The (10$\bar{1}$0) surface of lonsdaleite (C) [P6$_{3}$/mmc] (4.3 Å film, hydrogen-capped) was studied in HSEsol, where its calculated band gap equals 3.42 eV. In experiments on bulk C (diamond, Fd-3m), the band gap is 5.5 eV (298 K).
Ga$_{3}$Al$_{2}$P$_{4}$As(010) surface [Cm] (3.9 Å film) was studied in PBEsol, where its valence band maximum below the vacuum level equals 5.67 eV.
Within PET-MAD-S 1.6 (machine-learned potential), Cd$_{8}$Zn$_{4}$SeS$_{7}$Te$_{4}$ [P1] is found to have a heat of formation of -0.74 eV atom⁻¹.
A (0001) surface slab of TaGe$_{2}$ (about 9 Å thick, with Si for the outermost Ge) was studied in PBEsol, where its WF equals 4.42 eV.
A 2D sheet of NbMoSe$_{4}$ [Cm] (1 layer) was studied in LDA, where its electronic DOS in a window of about ±0.2 eV centered on the Fermi energy equals 0.639 states/eV per atom.
Within WC, a neutral Cd-site vacancy in BeCdSi$_{2}$P$_{4}$ [I$\bar{4}$] (32-atom cell) (remark: doubtful) is found to have a total spin moment m$_{s}$ of the cell of 0.183 Bohr magnetons and a largest atomic spin magnetic moment of 0.017 Bohr magnetons.
Au substituting for Cd in cubic perovskite CsCdBr3 [Pm-3m] (25% Au) was studied in r2SCAN, where its total spin moment m$_{s}$ of the cell equals 1 Bohr magnetons and its largest atomic spin magnetic moment equals 0.357 Bohr magnetons.
Within PBE+D3, Cd$_{2}$HgF$_{6}$ [Immm] (remark: doubtful: it includes the strain energy of another functional's geometry) is found to have a heat of formation of -2.15 eV atom⁻¹.
A (0001) surface slab of VSi$_{2}$ (about 8 Å thick) was studied in PBEsol, where its magnetic moment per atom equals 0.21 μB per atom.
Within PBEsol, TiSn3S4Te2Se2 [Cm] is found to have an electronic DOS in a window of about ±0.4 eV centered on the Fermi energy of 0.303 states/eV per atom and a mixing energy relative to TiSn$_{3}$S$_{4}$Te$_{4}$ and TiSn$_{3}$S$_{4}$Se$_{4}$ in the R3m structure of -11.23 meV per atom.
Sc-site Pb in ScAlN$_{2}$ [R$\bar{3}$m] (under +2% of biaxial strain in the (0001) plane ({111} on the underlying cubic axes), 1 in 8) was studied in PBE (remark: doubtful: it includes the strain energy of another functional's geometry), where its substitution energy E$_{sub}$ equals 8.30 eV.
HfNb$_{3}$O$_{8}$ [C222] was studied in PBE, where its heat of formation equals -2.70 eV atom⁻¹.